First-principles data

With hybrid DFT (HSE06), we obtain for N on O's site in amorphous InGaZnO4 (at an O site originally bonded to Zn at 1.91 Å, In at 2.16 Å, In at 2.16 Å, In at 2.29 Å) (remark: a learned potential made the glass; not checked against measurements, and a related check on crystals missed; the RPA puts such levels lower in energy; one site in one model) a (+1/-1) transition level below the conduction band of 1.17 eV.